Simulation summary

At the r2SCAN shifted to the HSE06 gap level, ErCu(TeO3)2Br (P21/c) shows a refractive index at 589 nm (at 6° from c) of 1.94, a refractive index at 589 nm (along b) of 2.02 and a refractive index at 589 nm (nearly perpendicular to the bc plane) of 2.14.
According to r2SCAN shifted to the HSE06 gap + SOC, Ba5Bi2OS (P4/mmm) has a refractive index at 589 nm (across c) of 2.96 and a refractive index at 589 nm (along c) of 3.13.
According to r2SCAN shifted to the HSE06 gap, RhPTe (Pbca) has a refractive index at 589 nm (along a) of 5.29, a refractive index at 589 nm (along b) of 5.39 and a refractive index at 589 nm (along c) of 5.36.
According to r2SCAN+U shifted to the HSE06 gap, SmMnO3 (Pnma) has a refractive index at 589 nm (along a) of 2.45, a refractive index at 589 nm (along b) of 2.34 and a refractive index at 589 nm (along c) of 2.55.
At the r2SCAN shifted to the HSE06 gap level, CaTiN₂ (P4/nmm) shows a refractive index at 589 nm (across c) of 3.07 and a refractive index at 589 nm (along c) of 2.83.
According to r2SCAN+rVV10 shifted to the HSE06 gap, Cm₂Se₂S (Cmcm) has a refractive index at 589 nm (along a) of 3.44, a refractive index at 589 nm (along b) of 3.08 and a refractive index at 589 nm (along c) of 3.14.
At the r2SCAN+rVV10 shifted to the HSE06 gap level, Ca₃PbCl₈ (R3̄m) shows a refractive index at 589 nm (across c) of 1.84 and a refractive index at 589 nm (along c) of 1.77.
At the r2SCAN+rVV10 shifted to the HSE06 gap level, AgXeF₉ (I4/m) shows a refractive index at 589 nm (across c) of 1.79 and a refractive index at 589 nm (along c) of 1.82.
Experimentally, Sb2S3 (Pnma) has a refractive index of 3.308 (at 1550 nm, crystalline state, ellipsometry) and a refractive index of 4.49 (stibnite, single crystal, at 589 nm, smaller of two measured principal indices). According to r2SCAN+rVV10 shifted to the HSE06 gap, orthorhombic Sb₂S₃ has a refractive index at 589 nm (along a) of 3.56, a refractive index at 589 nm (along b) of 4.53 and a refractive index at 589 nm (along c) of 4.36.
At the r2SCAN shifted to the HSE06 gap level, BaMg₂S₃ (Immm) shows a refractive index at 589 nm (along a) of 2.21, a refractive index at 589 nm (along b) of 2.24 and a refractive index at 589 nm (along c) of 2.22.
In the lab, MgS (Fm-3m) shows a refractive index of 2.268 (at 589 nm, 298 K). According to r2SCAN shifted to the HSE06 gap, MgS (Pmmn) has a refractive index at 589 nm (along a) of 1.97, a refractive index at 589 nm (along b) of 2.00 and a refractive index at 589 nm (along c) of 1.95.
According to r2SCAN+rVV10 shifted to the HSE06 gap, Ag3SbSe4 (Pmn21) has a refractive index at 589 nm (along a) of 2.98, a refractive index at 589 nm (along b) of 3.89 and a refractive index at 589 nm (along c) of 3.96.
At the r2SCAN+rVV10 shifted to the HSE06 gap level, Tl₂SnClF₅ (I4mm) shows a refractive index at 589 nm (across c) of 1.81 and a refractive index at 589 nm (along c) of 1.80.
At the r2SCAN+rVV10 shifted to the HSE06 gap level, KZnSbS₃ (P2₁/m) shows a refractive index at 589 nm (at 17° from c) of 2.31, a refractive index at 589 nm (at 26° from a) of 2.77 and a refractive index at 589 nm (along b) of 2.87.
According to r2SCAN+rVV10 shifted to the HSE06 gap, C₂₀H₄₄N₄NiO₄P₂S₄ (P1̄) has a refractive index at 589 nm (at 33° from c) of 1.56, a refractive index at 589 nm (at 45° from b) of 1.66 and a refractive index at 589 nm (at 46° from b) of 1.72.
According to r2SCAN shifted to the HSE06 gap, Li₈TaO₆ (P1̄) has a refractive index at 589 nm (at 53° from b) of 1.91, a refractive index at 589 nm (at 34° from c) of 1.99 and a refractive index at 589 nm (at 25° from a) of 2.10.
At the r2SCAN+rVV10 shifted to the HSE06 gap level, C₁₂H₂₄Cl₂CuMn₂N₄O₈ (P1̄) shows a refractive index at 589 nm (at 10° from a) of 1.57, a refractive index at 589 nm (at 27° from b) of 1.59 and a refractive index at 589 nm (at 48° from c) of 1.68.
At the r2SCAN+U shifted to the HSE06 gap level, Cs₂UF₆ (P3̄m1) shows a refractive index at 589 nm (across c) of 1.55 and a refractive index at 589 nm (along c) of 1.52.
At the r2SCAN+U shifted to the HSE06 gap level, Li3NiCoMnO6 (C2) shows a refractive index at 589 nm (perpendicular to the ab plane) of 2.17, a refractive index at 589 nm (along b) of 2.38 and a refractive index at 589 nm (along a) of 2.39.
At the r2SCAN shifted to the HSE06 gap level, CsAuF4 (Immm) shows a refractive index at 589 nm (along a) of 1.51, a refractive index at 589 nm (along b) of 1.70 and a refractive index at 589 nm (along c) of 1.71.
At the r2SCAN+rVV10 shifted to the HSE06 gap level, PdSe₂S₄Br₂ (P1̄) shows a refractive index at 589 nm (at 6° from a) of 2.49, a refractive index at 589 nm (at 31° from c) of 2.88 and a refractive index at 589 nm (at 55° from b) of 3.19.
According to r2SCAN+rVV10 shifted to the HSE06 gap, BaSr₈As₆ (R3̄) has a refractive index at 589 nm (across c) of 3.77 and a refractive index at 589 nm (along c) of 3.30.
According to r2SCAN shifted to the HSE06 gap, Cs₂RbGa₉ (I4̄m2) has a refractive index at 589 nm (across c) of 4.18 and a refractive index at 589 nm (along c) of 5.53.
According to r2SCAN+rVV10 shifted to the HSE06 gap, C₁₂H₇Br₂N (P2₁) has a refractive index at 589 nm (along a) of 1.71, a refractive index at 589 nm (along b) of 2.01 and a refractive index at 589 nm (along c) of 2.36.
According to r2SCAN+U+rVV10 shifted to the HSE06 gap, NiMn₅Br₁₂ (C2/m) has a refractive index at 589 nm (perpendicular to the ab plane) of 1.96, a refractive index at 589 nm (along a) of 2.02 and a refractive index at 589 nm (along b) of 2.02.
According to r2SCAN shifted to the HSE06 gap + SOC, CeUO₅ (C2/c) has a refractive index at 589 nm (along c) of 2.16, a refractive index at 589 nm (along b) of 2.31 and a refractive index at 589 nm (perpendicular to the bc plane) of 2.45.
At the r2SCAN+rVV10 shifted to the HSE06 gap level, KYMnS₃ (Cmcm) shows a refractive index at 589 nm (along a) of 2.35, a refractive index at 589 nm (along b) of 2.14 and a refractive index at 589 nm (along c) of 2.38.
At the r2SCAN shifted to the HSE06 gap level, Sr₃(BO₃)₂ (Pnnm) shows a refractive index at 589 nm (along a) of 1.68, a refractive index at 589 nm (along b) of 1.66 and a refractive index at 589 nm (along c) of 1.68.
According to r2SCAN shifted to the HSE06 gap, SrSn₂F₆ (C2/c) has a refractive index at 589 nm (along b) of 1.74, a refractive index at 589 nm (at 4° from c) of 1.79 and a refractive index at 589 nm (nearly perpendicular to the bc plane) of 1.85.
According to r2SCAN shifted to the HSE06 gap, KLaP2S6 (P21/c) has a refractive index at 589 nm (along b) of 2.29, a refractive index at 589 nm (at 6° from a) of 2.30 and a refractive index at 589 nm (nearly perpendicular to the ab plane) of 2.39.
According to r2SCAN+rVV10 shifted to the HSE06 gap, chalcopyrite ZnSiSb₂ has a refractive index at 589 nm (across c) of 5.26 and a refractive index at 589 nm (along c) of 5.39.
At the r2SCAN+rVV10 shifted to the HSE06 gap level, K3AgS2 (R-3c) shows a refractive index at 589 nm (across c) of 1.87 and a refractive index at 589 nm (along c) of 2.11.